DFT results

crystal  space group  theory  V/N [Å³ per atom]
monoclinic Cu2In2TeS3  #5  DFT-PBEsol  22.7
CaCdO2  R-3m  DFT-r2SCAN  13.5
cubic Hf3TaN  #221  SG4  17.1
hexagonal CsAcTe2  #194  DFT-r2SCAN  46.6